We ran r2SCAN+rVV10 on the reaction O-BMe2* + O3 → O-BMe(OOOMe)* (oxidant's insertion; following O-H* + BMe3 → O-BMe2* + CH4; the grafted B is bonded to one O of the surface) on hydroxylated α-cristobalite SiO2(101) with 4.9 single silanols per nm² (1.63 nm² cell) (remark: other bonds change too) and found that its ΔE_ZPE of the intrinsic activation barrier (adsorbed state → TS) is 0.00 eV, its ΔZPE of the transition state relative to the separated reactants is 0.02 eV and its zero-point vibrational energy (ZPVE) correction to the reaction energy of the product relative to the separated reactants is 0.18 eV.